Simulation summary

compound	system	functional	height of the Pd atom above its initial position at 17.2 fs [Å]	height of the Pd atom above its initial position at 36.91 fs [Å]	height of the Pd atom above its initial position at 59.46 fs [Å]	height of the Pd atom above its initial position at 81.36 fs [Å]	height of the Pd atom above its initial position at 113 fs [Å]	height of the Pd atom above its initial position at 148.98 fs [Å]
pristine palladium (110) surface	recoil ejection of Pd from the surface, recoil atom: outermost Pd, Pd–Pd bonds to surface: 7, direction: outward normal, recoil energy: 5.061 eV, cell area: 0.86 nm², temperature: 0 K, trajectories: 1	r2SCAN molecular dynamics	0.51	1.05	1.58	2.02	2.55	3.04